Within r²SCAN with HSE06 band edges, La on β-Ga2O3(001) (remark: this method failed its lab check) is found to have a Schottky barrier height for electrons of -0.09 eV and a Schottky barrier height for holes of 4.28 eV.

Within r²SCAN with HSE06 band edges, LaS on diamond(001) (remark: this method failed its lab check) is found to have a Schottky barrier height for electrons of 4.19 eV and a Schottky barrier height for holes of 1.11 eV.

Within r²SCAN+rVV10 with HSE06 band edges, Ba3SiO5(112) with an Ag(111) overlayer (remark: this method failed a lab check: a barrier's change between two metals on one substrate) is found to have a Schottky barrier height for electrons of 4.27 eV and a Schottky barrier height for holes of 0.67 eV.

a Ni2Si/Si(110) Schottky contact, with interfacial Se was studied in r²SCAN with HSE06 band edges (remark: this method failed its lab check), where its Schottky barrier height for electrons equals 0.42 eV and its Schottky barrier height for holes equals 0.69 eV.